underdense amorphous InGaZnO₄ of density 5.53 g/cm³, Zn atom (bonded to 4 O; 2.50 Å from the defect) at interstitial H (charge +1; as a hydroxyl; nearest metals Zn at 2.5 Å, Ga at 2.5 Å, Zn at 2.5 Å, Ga at 2.7 Å and Zn at 3.0 Å) | r²SCAN (remark: such values missed their lab check; a learned potential made the glass; the sign means little, as η is near 1) | nuclear quadrupole coupling constant C_Q of ⁶⁷Zn: 26.2 MHz | EFG asymmetry parameter η: 0.95
single ruthenium adatom on a pseudomorphic silver monolayer on ruthenium (0001) | r2SCAN+rVV10 (remark: not checked against measurements; the added element's arrangement is assumed) | adatom migration barrier for hopping in the most favourable direction: 0.025 eV
near-interface regular oxygen atom, a-Al₂O₃ on a-InGaZnO₄, 6.6 Å into the amorphous InGaZnO4 from interface 2, total charge +1, reaction: O-H → H on another O, sought towards the channel's middle | r2SCAN + transition-state theory with a kT/h prefactor (remark: one path at one site in one model; may include a change elsewhere in the stack; the products have a lower arrangement; not checked against measurements) | log10 of the reverse-reaction rate per second with zero-point vibrational energy correction, 125 °C: 7.0 | log10 of the reverse-reaction rate per second with zero-point vibrational energy correction, 400 °C: 9.7
clean alpha-Al₂O₃ (0001), etch step *OH + *OH → *O + H2O(g) (H2O forming from OH and a neighbouring OH; once the site has reacted with 2 HBr), periodic slab with a lateral area of 1.37 nm² | r2SCAN+rVV10 (remark: the initial surface may have a lower form) | E_HOMO (slab, before reaction, vs. vacuum): -7.23 eV | vacuum-referenced lowest unoccupied eigenvalue of the slab prior to the step: -2.33 eV
Si(111) terminated with one H per outermost Si atom, etch step (*Si)SiBr3 + Br(g) → *Si• + SiBr4(g) (Br• breaking the last Si-Si back bond), lateral cell area of 1.15 nm² | rev-vdW-DF2//r2SCAN+rVV10 (remark: r2SCAN+rVV10 missed its lab check on barriers; a barrierless path may exist; its electronic state is in doubt; semilocal DFT tends to lower or remove radicals' barriers; without the halogen atom's spin-orbit coupling) | saddle-point energy relative to the separated reactants: -0.13 eV
aluminium nitride (space group P6₃mc), glide on (101̄0) with slip vector 1/3[1̄21̄0], glide plane in the 1.79 Å interlayer gap | r²SCAN (remark: not checked against measurements) | γus (normal relaxation only): 2767 mJ/m² | position of the unstable stacking fault as a fraction of the slip vector (normal relaxation only): 0.5 | τ_max (relaxed only along the normal): 28.53 GPa
TiAlN2 (space group I41/amd), Si migration by the vacancy mechanism, an ordered alloy, on N's site, paired with a vacancy of N | r²SCAN (remark: this method missed its lab check; diffusion in real samples may be far faster) | Q with thermal equilibrium vacancies (relative to N₂): 6.86 eV
gas-phase reaction MoI4 + SiH4 → MoHI3 + SiH3I | ωB97M(2)//PBE0-D3(BJ) (remark: not checked against measurements; oxidative addition wasn't searched) | Δ‡H (one step, 298 K, from separated reactants): 89.0 kJ/mol
PF₃/Mo(110), simulation cell of 1.12 nm² in the surface plane | r2SCAN+rVV10//rev-vdW-DF2 | E_ads per adsorbate at 0.9 nm⁻² (average, negative = bound): -1.88 eV | E_ads per adsorbate at 1.8 nm⁻² (average, negative = bound): -1.89 eV | E_ads per adsorbate at 2.7 nm⁻² (average, negative = bound): -1.92 eV | E_ads per adsorbate at 3.6 nm⁻² (average, negative = bound): -1.95 eV | E_ads per adsorbate at 4.5 nm⁻² (average, negative = bound): -1.94 eV | E_ads per adsorbate at 5.3 nm⁻² (average, negative = bound): -1.85 eV
a free-standing (100) film of 6 cation layers cut from polar orthorhombic (Pca21) HfO2, polar axis c, 1×2 cell, bare, doped with 2 Al for Hf and 1 O vacancy per 51 Å² cell, dopants in the middle layers | PBEsol on r2SCAN+rVV10 geometries (remark: not checked against measurements; the doped film is only metastable) | solution energy E_sol with respect to α-alumina and monoclinic HfO₂: 1.110 eV per Al | vacuum-level step change abs(ΔE_vac(doped) − ΔE_vac(undoped)): 0.32 eV
Zr2Al (space group I4/mcm), (100) top surface, current along [001], single crystal with fully diffuse surfaces | r2SCAN + a Boltzmann size-effect model (remark: not checked against measurements; its bulk resistivity comes from a calculation that missed its lab check) | ρ_film (5 nm, 295 K): 37.3 μΩ cm | ρ_film (10 nm, 295 K): 34.4 μΩ cm | ρ_film (20 nm, 295 K): 33.0 μΩ cm
pre-reactive complex for MoF₆ + cyclo-(NHSiH₂NHSiH₂) → Mo(NHSiH₂NHSiH₂F)F₅ (gas phase), singlet; second reactant: a molecular model of a silazane ring of two Si; surface modeled: silicon nitride | PBE0-D3(BJ)//ωB97X-D3(BJ) (remark: not checked against measurements; a structure keeps a stray imaginary mode) | ΔH_298 with respect to the isolated reactants: -30.6 kJ/mol
Ti(NH)I* + H* → Ti(NH)* + HI* step on the (100) surface of TiN with mixed N/Ti termination | r2SCAN+rVV10//rev-vdW-DF2 (remark: this method puts whole depositions too far uphill) | reaction energy at infinite separation of the adsorbed species: 3.03 eV
dissociation of adsorbed CH₃CHNCH₃ into adsorbed CH₃CNCH₃ and H on the Ni/Si-terminated NiSi(111) surface | RPBE//rev-vdW-DF2 (remark: not checked against measurements) | reaction energy at infinite separation of the adsorbed species: -0.21 eV
polar o-ZrO₂ co-doped with cation-site Gd (3.12%) and anion-site F (1.56%), stress-free, single Zr₃₁GdO₆₃F special quasirandom structure, collective polarization reversal through the nonpolar tetragonal intermediate | r2SCAN+rVV10 (remark: 4f levels left out) | saddle-point volume per cation site: 34.22 Å3 | theoretical band-gap energy (at the transition state): 4.67 eV
CFCOH adsorbed on the Rh (211) facet | detailed balance with unit sticking on rev-vdW-DF2 (remark: this method missed its lab check on binding energies) | log10(k_des/s⁻¹) at 200 °C: -30.7 | log10(k_des/s⁻¹) at 300 °C: -22.1 | log10(k_des/s⁻¹) at 400 °C: -16.1
SnBr4 adsorbed on α-cristobalite SiO2(101) with 4.9 single silanols per nm², coverage 0.61 per nm², intact | r2SCAN+rVV10 (remark: this method missed its lab check) | adsorption energy (negative if bound): -0.60 eV
gas-phase dissociative electron attachment e⁻ + BCpCl2 → BCl2 + Cp⁻ | B2GP-PLYP-D3(BJ)//ωB97X-D3(BJ) (remark: not checked against measurements) | thermochemical threshold at 0 K: 1.81 eV
non-crystalline Si₃N₄ with 4.3 surface NH₂ and 4.3 surface NH per square nanometer, MoO2Cl2 adsorbed on a full inhibitor layer of methanesulfonic acid (bound by MeSO3H + NH2* → CH3SO3* + NH3; 3.4 per nm²), 10 Pa gas pressure, 1.16 nm² cell | transition-state theory on r2SCAN+rVV10 (remark: not checked against measurements; one patch of a glass that a learned potential made; the slab has a lower form; with estimated vibrations) | log10 of the equilibrium fractional coverage of the molecular (non-dissociated) precursor state at 400 °C, ignoring its reactions: -7.6
isolated neutral C–Sr diatomic system, lowest potential curve found, separated-atom asymptote set to zero | scalar-relativistic ωB97M-V (remark: not checked against measurements) | interaction potential at an internuclear distance of 0.125 Å: 10663.8 eV | interaction potential at an internuclear distance of 0.15 Å: 7689.5 eV | interaction potential at an internuclear distance of 0.2 Å: 4459.3 eV | interaction potential at an internuclear distance of 0.25 Å: 2888.6 eV | interaction potential at an internuclear distance of 0.3 Å: 1961.8 eV | interaction potential at an internuclear distance of 0.35 Å: 1351.5 eV
germanium (space group Fd3̄m), intrinsic-type stacking fault on the (111) plane, ε∥ = −2% (biaxial, in-plane, tension positive) | LDA on r2SCAN geometries (remark: not checked against measurements) | planar fault energy: 53.5 mJ/m²
gaseous Ga(dmap), dmap: 1-dimethylamino-2-propoxo | PBE0-D3(BJ) | d_Ga-O (central atom-ligand bond): 1.857 Å | d_Ga-N (central atom-ligand bond): 2.415 Å | IAO atomic charge at the Ga center: 0.32 e | Bader partial charge on the Ga centre: 0.65 e
a-InGaZnO (In:Ga:Zn = 5:1:6), O atom (bonded to 2 In and 2 Zn; 2.83 Å from the defect) at an O vacancy (charge +2; the missing O was bonded to 2 In and 1 Zn; nearest metals Zn at 2.1 Å, In at 2.4 Å, In at 2.4 Å, Zn at 3.0 Å and In at 3.3 Å) | r²SCAN (remark: such values missed their lab check; a learned potential made the glass; includes a lasting rearrangement of the glass) | nuclear quadrupole coupling constant C_Q of ¹⁷O: -2.75 MHz | EFG asymmetry parameter η: 0.69
gaseous Si(O)H2⁻, doublet, anion of: dihydridooxosilicon | ωB97X-D3(BJ) | harmonic normal-mode frequency no. 1 of 6 counted from the lowest: 702 1/cm | harmonic normal-mode frequency no. 2 of 6 counted from the lowest: 741 1/cm | harmonic normal-mode frequency no. 3 of 6 counted from the lowest: 950 1/cm | harmonic normal-mode frequency no. 4 of 6 counted from the lowest: 1076 1/cm | harmonic normal-mode frequency no. 5 of 6 counted from the lowest: 1933 1/cm | harmonic normal-mode frequency no. 6 of 6 counted from the lowest: 1943 1/cm
WSi2 (space group I4/mmm), Ag on W's site | r²SCAN | q_Bader(Ag): -0.22 e | atomic magnetic moment of silver: 0.0 μB | V_rel: 6.1 Å3 | d_min(Ag-Si): 2.67 Å | d_min(Ag-W): 3.22 Å
Ni–CH₃N(CH₃)CH₂C(CH₃)O bond cleavage in adsorbed Ni(CH₃N(CH₃)CH₂C(CH₃)O) on Ni(111), with both fragments staying adsorbed | harmonic transition-state theory on r2SCAN+rVV10//rev-vdW-DF2 (remark: the same calculation in rev-vdW-DF2 missed its lab check on barriers; close to its periodic image, so may depend on the cell's size) | lg(k_fwd/s⁻¹) at 200 °C: 7.2 | lg(k_fwd/s⁻¹) at 300 °C: 7.8 | lg(k_fwd/s⁻¹) at 400 °C: 8.2 | log10 of the reverse reaction rate per site in s⁻¹ at unit coverages and 300 °C: 10.8
wet-etch step in which HBr in water breaks the Ge-O bond of Ge(OH)₃-OSiH₃ (cluster model of the oxide formed on SiGe), associative mechanism, 3 additional explicit waters, preformed etchant complex at 1 mol/L | ωB97M-V/SMD//B3LYP-D4 (remark: this method missed its lab check) | gas-phase electronic contribution to the activation free energy at 25 °C: -120.4 kJ/mol | continuum solvation correction ΔΔG_solv to the free-energy barrier at 25 °C: 101.2 kJ/mol | zero-point component ΔE_ZPE of the Gibbs activation energy at 25 °C: 7.5 kJ/mol | thermal enthalpy part of the Gibbs energy barrier at 25 °C: 1.8 kJ/mol | −TΔS contribution to ΔG‡ at 25 °C: 53.3 kJ/mol
H_i near the amorphous SiO₂/amorphous InGaZnO₄ interface, model 2, 0.2 Å inside a-InGaZnO₄ from interface 1, coordinated by 1 O (q = +1) or by 1 In and 1 Zn (q = -1) | TASK (remark: one site in one model; shallow levels aren't counted; includes a wider rearrangement of the stack) | stable defect charge at EF − EV = 0, with EV that of a-InGaZnO₄: 1 e | equilibrium charge state at EF = EC in a-InGaZnO₄: -1 e
gas-phase reaction BH2(NMe2) → BH2 + NMe2 | a collision-limit estimate on PBE0-D3(BJ) (remark: not checked against measurements) | upper-limit estimate of log10(k∞ / s⁻¹) at T = 200 °C: -40.2 | upper-limit estimate of log10(k∞ / s⁻¹) at T = 300 °C: -29.8 | upper-limit estimate of log10(k∞ / s⁻¹) at T = 400 °C: -22.4
cubic scandium sesquioxide, Hf on the Sc site (HfSc), Wyckoff 24d, CN = 6 (O), d_avg = 2.12 Å | r²SCAN (remark: this charge state isn't settled) | Bader charge of the Hf atom in charge state +1: 2.68 e | Bader charge of the Hf atom in charge state -1: 2.06 e
pseudomorphic Co on Ni(110) | GGA-PBEsol (remark: the same calculation in r2SCAN+rVV10 missed its lab check on wetting) | formation energy per atom of monolayer 2 relative to the unstrained bulk metal: 0.01 eV | first-monolayer subsurface energy relative to the surface overlayer, per atom (negative if burial is favoured): -0.14 eV
intermediate complex in the gas-phase protolytic reaction between IrF₆ and HCl forming IrClF₅ and HF, quartet, whose only reacting bonds are the old Ir-F and the new H-F | ωB97X-D3(BJ) | S_rel (298 K, 1 bar, separated reactants as zero): -101.2 J/(mol K) | additional inter-reactant F–Cl bond distance: 2.38 Å | Mayer bond order of the additional F–Cl bond between the two reactants: 0.20 | q_Hirshfeld (first reactant fragment): -0.24 e | excess of spin-up over spin-down electrons on the first reactant's atoms: 2.15